Calculated properties

The (100) surface of tetragonal AgCoAl (I4mm) (5.8 Å film) was studied in DFT (PBEsol), where its specific surface energy equals 1.9 J/m^2.
Within DFT (PBEsol), the (110) surface of orthorhombic Ru2CoCu (Pmmm) (4.2 Å film) (remark: doubtful) is found to have a specific surface energy of 2.2 J/m^2.
Within DFT (PBEsol), the (110) surface of bct elemental tin (I4/mmm) (15.1 Å film) (remark: doubtful: it includes the strain energy of another functional's geometry) is found to have a specific surface energy of 0.5 J/m^2. As measured, Sn (I41/amd) has a mean surface energy of 0.685 J/m² (in Sn vapour, wire stretching).
Within DFT (PBE), the (11-20) surface of TaMoCN (P3m1) (8.8 Å film) is found to have a specific surface energy of 2.5 J/m^2.
Within LAK, the (11-20) surface of trigonal AlBN2 (P3m1) (8.6 Å film) (remark: doubtful: it includes the strain energy of another functional's geometry) is found to have a specific surface energy of 1.0 J/m^2.
Within r2SCAN meta-GGA, the (100) surface of CoPdSi2 (P21) (4.6 Å film) (remark: doubtful: it includes the strain energy of another functional's geometry) is found to have a specific surface energy of 1.0 J/m^2.
The (110) surface of zinc-blende BP (F-43m) (14.4 Å film) was studied in revPBE (remark: doubtful: it includes the strain energy of another functional's geometry), where its specific surface energy equals 1.8 J/m^2.
Within MACE-MPA-0 (machine-learned potential), the (100) surface of NbWSi4 (C2/m) (12.1 Å film) is found to have a specific surface energy of 2.0 J/m^2.
Within MACE-MPA-0+D3(BJ) (machine-learned potential), the (11-20) surface of rhombohedral PbCdSSe (R3m) (6.1 Å film) is found to have a specific surface energy of 0.6 J/m^2.
The (11-20) surface of rhombohedral SiC3 (R3m) (4.2 Å film) was studied in PBE+D3(BJ) (remark: doubtful: it includes the strain energy of another functional's geometry), where its specific surface energy equals 2.2 J/m^2.
Within SevenNet-l3i5+D3(BJ) (machine-learned potential), the (11-20) surface of ScAlO3 (R3m) (9.6 Å film) is found to have a specific surface energy of 1.7 J/m^2.
Within PET-OMat-S (machine-learned potential), the (110) surface of tetragonal LaPtGe (I41md) (4.5 Å film) is found to have a specific surface energy of 0.9 J/m^2.
The (100) surface of tetragonal YAgTe2 (P-421m) (10.4 Å film) was studied in PET-OMAD-S (machine-learned potential), where its specific surface energy equals 0.5 J/m^2.
The (11-20) surface of trigonal Co2NiSi6 (P-3m1) (3.8 Å film) was studied in SevenNet-l3i5 (machine-learned potential), where its specific surface energy equals 1.6 J/m^2.
The (100) surface of tetragonal BaAl4 (I4/mmm) (18.1 Å film) was studied in DFT (PBEsol), where its specific surface energy equals 0.9 J/m^2.
Within DFT (PBE), the (001) surface of orthorhombic MnP (Pnma) (5.8 Å film) is found to have a specific surface energy of 2.0 J/m^2.